Calculated properties

SnSb2Te4 [R-3m], sheet, layer count 2
functional: DFT-LDA
cleavage energy: 0.29 J/m2

MgZn2O3 (010) surface [Imm2], 9.8 Å thick
functional: r2SCAN meta-GGA
electron affinity: 4.02 eV

InGaP2 (11-20) surface [P3m1], 6.1 Å thick
functional: HSE06@PBE
ionization energy: 5.95 eV

WVS4 [P-6m2], neutral vacant sulfur site (next to 3 V), 24 atoms per supercell
functional: PBE+D3(BJ)
mean outward shift of the defect site's first shell of neighbours: 0.188 Å
largest shift of a host atom: 0.520 Å